DFT results

Calculations on the (001) surface of HoCoGe2 (space group Cmcm) (ending in HoCoGe2 over HoCoGe2) with r2SCAN yield an electron work function of 4.2 eV.
With r2SCAN, we obtain for the Mn2VGa(111) surface (space group Fm-3m) (terminated by half a plane of Mn over V) an electron work function of 3.9 eV.
With r2SCAN, we obtain for the YPt2Ge2(112) surface (space group P4/nmm) (terminated by PtGe over Y2Pt2Ge2) an electron work function of 4.2 eV.
Calculations on the Tm2ReB6(010) surface (space group Pbam) (terminated by B over B) with r2SCAN yield an electron work function of 4.8 eV.